Calculated properties

## Ca2Au2Bi in P4/mbm, (111) slab
r²SCAN+rVV10 results
WF: 3.41 eV

## NaMg2Si3O8(OH) in P-1
r2SCAN results
B_0: 112 GPa

## MgHf3N4 in I4/mmm, (100) slab
r²SCAN+rVV10 results
WF: 1.99 eV

## fcc Ge, spin-restricted
r2SCAN results
formation energy: 0.58 eV per atom

## LaSb3O9 in Cmcm
r²SCAN+rVV10 results
magnetic moment: 0.00 μ_B/atom

## Ba2InO3I in P4/nmm
HSE06 results
theoretical band gap: 2.92 eV

## Y6NbO12 in R-3
r2SCAN results
volumetric mass density: 5.29 g/cm^3
formation energy with respect to competing phases: 30 meV atom⁻¹
atomization energy per atom: 7.05 eV per atom
density of states at the Fermi level: 0.45 per eV per atom

## WCo7 in P-6m2, (10-10) surface
r2SCAN results
specific surface energy: 2.44 J/m²

## MgIn2S4 in Imma, (110) slab
r2SCAN results
specific surface energy: 0.58 J/m²

## alpha′-Ga2S3 in Cc, interstitial nitrogen atom
r2SCAN results
N–host binding energy for a single guest atom: -2.38 eV
volume change on inserting one N atom: 10.5 Å3
change in total magnetization of the cell upon insertion of one N atom: 1 Bohr magnetons

## K2PdS2 in Immm
r2SCAN results
B_0: 38 GPa

## Y4Al2N in I4/mmm
r²SCAN+rVV10 results
mean atomic volume: 24.2 Å³/atom

## Nb3Mo in P4/mmm, (101) slab
r2SCAN results
WF: 4.05 eV

## Pt2Si in I4/mmm
LDA results
magnetic moment: 0.00 μ_B/atom

## Sc2Mo in P4/nmm, compare: elements
RPBE results
E_g (RPBE): 0.00 eV

## Ge3N4 in P31c, palladium substitutional on germanium
r²SCAN, against HSE06's band edges results
donor ionization energy ΔE_D from the conduction band edge: 2.68 eV
defect acceptor level above the valence band edge: 1.89 eV
depth ΔE of the deepest defect level from the closer of E_c and E_v: 1.89 eV
defect PL peak position: 1.21 eV
classical barrier for nonradiative carrier capture: 0.52 eV

## CaZn in Pm-3m
r²SCAN+rVV10 results
magnetic moment: 0.00 μ_B/atom

## Ba3MgTa2O9 in P6_3/mmc
HSE06 results
theoretical lowest direct bandgap: 5.13 eV

## LiHf4N5 in I4/m, (310) surface
r²SCAN+rVV10 results
specific surface energy: 1.81 J/m²

## BaCaNb4N8 in P-31m
r2SCAN results
volumetric mass density: 4.88 g/cm^3
formation energy with respect to competing phases: -9 meV atom⁻¹
atomization energy per atom: 6.10 eV per atom

## GaGeO3 in P-31m
PBEsol results
mean atomic volume: 12.5 Å³/atom

## Hf2N in P4_2/mnm, (110) slab
r²SCAN+rVV10 results
specific surface energy: 2.67 J/m²

## delta′-SrSiO3 in P2_1/c
r2SCAN results
STH level depth: 2.68 eV
stabilisation energy of the self-trapped hole relative to the delocalised hole: 1.01 eV

## Ca2TiO4 in I4/mmm
an optimally tuned hybrid (PBE-based) results
theoretical lowest direct band gap minus fundamental band gap from the optimally tuned hybrid: 0.31 eV
tuned short-range exact-exchange mixing parameter: 23.9 %
WF spread Ω for the orbital used to tune the hybrid: 1.21 Å²